Simulation summary

TiCoGa5 in P4/mmm, (102) slab, no spin by r2SCAN meta-GGA → surface energy 1.16 J/m2